First-principles data

Calculations on a neutral Al vacancy in B2 CoAl (Pm-3m) (32-atom cell, Al-rich) with DFT (PBEsol) yield a formation energy E_f of 3.41 eV.
With PBE+D3(BJ), we obtain for a neutral vacancy on the W sublattice (VW) (site 3 of 3) in orthorhombic MoSe₈W₃ (Pmm2) (24-atom cell, chemical potentials of the pure elements) a formation energy E_f of 4.92 eV.
Calculations on a neutral Sb vacancy (site 2 of 2) in a sheet of GeSb2STe3 (28-atom cell, from the pure elements) with revTPSS (remark: doubtful: it includes the strain energy of another functional's geometry) yield a formation energy E_f of 1.67 eV.
Calculations on a neutral Sn-on-Si antisite in SnSiO4 (P-421m) (24-atom cell, from the pure elements) with SCAN (remark: doubtful: it includes the strain energy of another functional's geometry) yield a formation energy E_f of 3.69 eV.